ordered PbBr1.5Cl0.5 (No. 12); r²SCAN+rVV10 shifted to the HSE06 gap; refractive index n for 589 nm light polarised at 16° to the c axis 2.22; index of refraction along b at a wavelength of 589 nm 2.26; refractive index n at 43° from [100] (λ = 589 nm) 2.29
BaF6MgV (No. 163); r²SCAN+U shifted to the HSE06 gap; n_⊥c (λ = 589 nm) 1.46; index of refraction along c at a wavelength of 589 nm 1.47